Simulation summary

Formula; Space group; Theory; Result
CsNd₂CuS₄; Cmcm; r2SCAN+rVV10 shifted to the HSE06 gap; "long-wavelength limit of the optical refractive index n_∞ 2.40; ion-clamped dielectric constant 5.75; refractive index at 589 nm 2.56; zero-frequency electronic birefringence Δn(0) 0.136; Δn(589 nm) 0.215; E_onset (direct absorption, α = 1/μm) 3.08 eV"
gallaborane; C2/c; r2SCAN+rVV10 shifted to the HSE06 gap; "long-wavelength limit of the optical refractive index n_∞ 1.71; ion-clamped dielectric constant 2.93; refractive index at 589 nm 1.74; zero-frequency electronic birefringence Δn(0) 0.082; Δn(589 nm) 0.089; Abbe value 36"